First-principles data

According to DFT (LDA), MgCd3S3Se [Cm] has a me* of 0.12 m₀.
At the r²SCAN+rVV10 level, Hf2PtS2Se4 [P3m1] shows a me* of 0.54 m₀.
At the DFT-PBEsol level, BaSr2CdTe4 [Cmmm] shows a me* of 0.15 m₀.
According to DFT-PBEsol, YTl2BiSe2S2 [P2/m] has a me* of 0.17 m₀.